Calculated properties

PBE run on tetragonal La₃Ti₂N₃O₄ in I4̄m2, #119, -4.5% (001) biaxial strain, out-of-plane dimension fixed finished: hole effective mass mh* harmonically averaged over directions = 0.630 mₑ, total energy per atom referenced to zero strain = 77.33 meV per atom, average in-plane stress (tensile positive) = -22.67 GPa
PET-OMat-S (machine-learned potential) run on trigonal AuAg₂In in P3m1, #156 finished: K0 = 67 GPa
r²SCAN run on rutile GeO2 in P42/mnm, -0.5% biaxial strain in the (001) plane finished: total energy per atom referenced to zero strain = 0.659 meV per atom, average in-plane stress (tensile positive) = -2.137 GPa
PBE run on orthorhombic SnSi₂CGe₂ in Imm2, #44, (100) biaxial strain, ε = +2.4% finished: maximum first-shell Sn–neighbour separation r_max = 2.318 angstrom, relative change in the (100) interplanar spacing = -0.933 %